Calculated properties

RPBE run on Li2ClI in R-3m, #166, (11-20) face, 10.0-Å-thick slab finished: surface energy = 0.16 J/m²
PBEsol run on MoWS4 in P-6m2, #187, Nb-for-Mo substitution, +2% biaxial strain in the (0001) plane, 1/4 doping (remark: doubtful: it includes the strain energy of another functional's geometry) finished: substitution energy = -0.70 eV
PBEsol run on Li4WO4 in I4/m, (101) surface, 8.7 Å film finished: surface energy = 0.42 J/m²
r2SCAN run on AgGaTe2 in I-42d, Hg substituting for Ga, 25% Hg finished: lattice constant a = 6.353 Å, lattice constant c = 12.39 Å, mean distance from the doped site to its 4 nearest neighbours = 2.809 Å, change in volume per atom = 1.962 %